Simulation summary

With HSE06-D3(BJ)//r²SCAN+rVV10, we obtain for the reaction PH2* → PH* + H* (decomposition of an adsorbed fragment; the group's H moves to a surface Ge atom that is two bonds from its site, and its P atom bonds to a surface Ge atom that is two bonds from its site) at the two atoms of one dimer (Ge-PH2 and Ge-H) on otherwise clean Ge(001)-2×1, strained by +1.5% in its plane (2.64 nm² cell) (remark: not checked against measurements) a reaction energy to the product, at the best site found of 0.01 eV. Calculations on C–F bond scission in CF* to give C* and F* on Ru(0001) at a precoverage of 3.9 C/nm² (1.02 nm² cell) with r²SCAN+rVV10//rev-vdW-DF2 (remark: not checked against measurements; the layer rearranges into a higher form than its reference, and a lower one may exist; the search may have missed a lower arrangement of the layer) yield a surface reaction energy ΔE, each adsorbate in its own cell of 0.16 eV. Calculations on the reaction Si-CH3 + HBr → Si-Br + CH4 of one molecule with one Si-CH3 bond in porous organosilicate glass (SiCOH) with a CH3:Si ratio of 2:3 (Si27C18O45H54 model) (at one 1.84 Å bond picked as typical, with the attacked Si bonded to 3 O and 1 C, and the leaving C to 3 H and 1 Si at angles of 110°, 111° and 112° to the bond) with PBE0-D3(BJ) on r²SCAN+rVV10 geometries (remark: the same calculation in r2SCAN+rVV10 missed its lab check on reaction energies; the glass is a bond-switching model) yield an energy change on reaction (starting from the free gas and the empty glass, by-product lost to the gas phase, negative if energetically favoured) of -1.01 eV. Calculations on the decomposition of AlI* to Al* and I* on the (110) surface of CoAl, Al/Co-terminated and precovered with 5.5 P per nm² (0.91 nm² cell) with optB88-vdW//rev-vdW-DF2 (remark: this method puts whole depositions too far uphill; the program warned about an electronic state) yield a surface reaction energy ΔE, each adsorbate in its own cell of 0.88 eV. With rev-vdW-DF2, we obtain for the reaction Ta(N(CH3)2)2* → Ta(N(CH3)2)* + N(CH3)2* on Al-terminated Al3Ta(110) precovered with 17.2 Al per nm² (1.4 nm² cell) (remark: this method puts whole depositions too far uphill; the surface itself rearranges; an adsorbed state may be short-lived) a surface reaction energy ΔE, each adsorbate in its own cell of -0.15 eV. With HSE06-D3(BJ)//r²SCAN+rVV10 with a CCSD(T) cluster correction, we obtain for the etch step (*O)3SiF + HCl(g) + NH3(g) → (*O)2SiClF + *OH + NH3(g) (HCl breaking the Si-O back bond, with NH3 as the proton's relay) on amorphous SiO2 surface with a coverage of 4.1 OH/nm² (at the Si that starts bonded to F at 1.58, O at 1.60, O at 1.61 and O at 1.63 Å, whose 1.63 Å bond breaks, 1.45 nm² cell) (remark: not checked against measurements; one patch of a glass that a learned potential made; one site of one small amorphous model; the reference surface relaxed to a lower form; the surface is metastable, as it has a lower form) a ΔE_rxn with reactants and products at infinite separation of -0.60 eV, a ΔE (separated reactants → adsorbed products) of -1.47 eV and a desorption energy of the gas-phase product of 0.86 eV. Calculations on HfI3(a) → HfI2(a) + I(a) on HfN(100)-Hf/N with RPBE//rev-vdW-DF2 (remark: this method puts whole depositions too far uphill) yield a surface reaction energy ΔE, each adsorbate in its own cell of -0.28 eV. With RPBE//rev-vdW-DF2, we obtain for the reaction Co(EtCp)2* + O* → Co(cyclo[C(CHCH3)CHCHCHCH])(EtCp)* + OH* on Co(0001) (remark: this method puts whole depositions too far uphill; an adsorbate's ring lies on the surface, and has nearly left its metal) a surface reaction energy ΔE, each adsorbate in its own cell of 1.00 eV. With optB88-vdW//rev-vdW-DF2, we obtain for the reaction CH2NH2* → CHNH2* + H* on Al/Cu-terminated θ-CuAl2(101) (remark: not checked against measurements) a surface reaction energy ΔE, each adsorbate in its own cell of 0.56 eV. Calculations on the etch step *WBr4 + *Br → WBr5(g) (the W is an adatom, and takes Br from the terrace) on W(110) with a terrace Br coverage of 0.9 nm⁻² (1.13 nm² cell) with RPBE//r²SCAN+rVV10 (remark: not checked against measurements; the open-shell product is less sure) yield an E_rxn to the isolated products of 4.82 eV. With r²SCAN+rVV10//rev-vdW-DF2, we obtain for the reaction H2O* + O* → 2 OH* on Ni-terminated δ-Ni2Si(100) (axes b < a < c) precovered with 15.3 Si per nm² (1.05 nm² cell) (remark: not checked against measurements) a surface reaction energy ΔE, each adsorbate in its own cell of -0.26 eV. With optB88-vdW//rev-vdW-DF2, we obtain for Pt(111): AlH2(acac)* -> AlH2* + acac* (acac: acetylacetonate) (remark: this method puts whole depositions too far uphill; a bond is so stretched that an adsorbate may be little more than its pieces) a surface reaction energy ΔE, each adsorbate in its own cell of -0.82 eV. Calculations on CH3CH2OH* → CH3CHOH* + H* on Cp-precovered Rh(111) (1.9 Cp/nm²) (1.57 nm² cell) with RPBE//rev-vdW-DF2 (remark: not checked against measurements) yield a surface reaction energy ΔE, each adsorbate in its own cell of 0.19 eV. Calculations on SiH2I2* → SiH2I* + I* on the Si-terminated NbSi2(10-12) surface with 3.9 N(CH3)2/nm² preadsorbed (1.53 nm² cell) with RPBE//rev-vdW-DF2 (remark: not checked against measurements; an adsorbed state may be short-lived; it may split as it lands; the layer rearranges into a higher form than its reference, and a lower one may exist) yield a surface reaction energy ΔE, each adsorbate in its own cell of 0.24 eV. Calculations on the reaction OH* + NH3 → NH2* + H2O (surface group's replacement) on hydroxylated rutile SnO2(110) with 4.7 terminal OH and 4.7 μ-OH per nm² (1.29 nm² cell) with rev-vdW-DF2//r²SCAN+rVV10 (remark: not checked against measurements; other bonds change too; sensitive to the slab's thickness) yield an energy of the separated products relative to the separated reactants of -0.05 eV and a desorption energy of the gaseous product of 0.11 eV. Calculations on the reaction Al(CH3CH(CH2)CH3)3F* → Al(CH3CH(CH2)CH3)2F* + CH3CH(CH2)CH3* on Al-terminated D023-ZrAl3(110) with rev-vdW-DF2 (remark: this method puts whole depositions too far uphill) yield a surface reaction energy ΔE, each adsorbate in its own cell of -0.32 eV.